DFT results

- InGaZnO4 in the amorphous state, O atom (bonded to 1 Ga and 3 Zn; to 1 In, 1 Ga and 3 Zn without the defect; 2.77 Å from the defect) at an O vacancy (charge +2; the missing O was bonded to 2 In, 1 Ga and 1 Zn; nearest metals Ga at 2.2 Å, Zn at 2.4 Å, In at 2.4 Å, In at 3.0 Å and Zn at 3.4 Å): r²SCAN (remark: not checked against measurements; a learned potential made the glass; without the cell's charged background, about 0.2 eV higher per unit of positive charge; with the core hole its sign may differ) initial-state chemical shift of the O 1s binding energy from its mean in the defect-free film 0.15 eV, initial-state O 1s core-level binding energy shift relative to the same atom in the defect-free structure -0.07 eV